When trigonal ordered CrSe0.5S1.5 (P3m1) (at 600 kelvin) is calculated with r2SCAN+rVV10, the third- to second-order force ratio F_3/F_2 in percent at classical thermal displacements is 20, the percentage of the inverse lifetime of heat-carrying phonons due to four-phonon collisions is 6 and the percent of lattice heat conduction due to interband phonon tunneling is 0.00.